{"formula": "Si5O(PO4)6", "sg": "R-3", "xc": "r2SCAN meta-GGA", "remark": "without LO-TO splitting", "highest zone-center phonon frequency [cm-1]": 1323}
{"formula": "layered CrLiO2", "sg": "R-3m", "case": "at 300 K", "xc": "r2SCAN+U", "frequency below which heat is carried (50%) [cm-1]": 173, "frequency below which heat is carried (90%) [cm-1]": 312}
{"formula": "BaSr3S4", "sg": "Cmmm", "case": "at 600 K", "xc": "r2SCAN+rVV10", "lattice thermal conductivity [W/(m K)]": 3.3, "isotopically pure lattice thermal conductivity [W/(m K)]": 3.3, "lattice thermal conductivity in 100 nm grains [W/(m K)]": 2.1, "lattice thermal diffusivity [mm²/s]": 2.3, "isochoric heat capacity [MJ/(m³ K)]": 1.43, "heat capacity weighted anharmonic linewidth percent of frequency": 3.6}
{"formula": "W3Ca2O8", "sg": "Cm", "case": "holes", "xc": "HSE06+SOC", "Seebeck coefficient at 600 K (doping 1e+18 per cm³) [μV/K]": 758, "Seebeck coefficient at 600 K (doping 1e+19 per cm³) [μV/K]": 560, "Seebeck coefficient at 600 K (doping 1e+20 per cm³) [μV/K]": 361, "Seebeck coefficient at 600 K (doping 1e+21 per cm³) [μV/K]": 161}
{"formula": "PtAg2F8", "sg": "C2/m", "xc": "r2SCAN meta-GGA", "remark": "without LO-TO splitting", "highest zone-center phonon frequency [cm-1]": 586}
{"formula": "Ag2ZnF8", "sg": "P21/c", "case": "at 300 K", "xc": "r2SCAN meta-GGA", "median speed (heat carriers along the best direction) [km/s]": 1.5, "median lifetime (heat carriers along the best direction) [ps]": 5.5}
{"formula": "BaZnSe2O6", "sg": "P2_1/c", "xc": "HSE06 hybrid DFT", "electronic permittivity": 3.01, "refractive index": 1.74, "birefringence": 0.052, "reflectance below the gap": 0.072, "electronic polarisability [Å³ per formula unit]": 15.7}
{"formula": "Sr2Cu3O5", "sg": "Cmmm", "case": "at 300 K", "xc": "r2SCAN meta-GGA", "frequency below which heat is carried (50%) [cm-1]": 77, "frequency below which heat is carried (90%) [cm-1]": 238}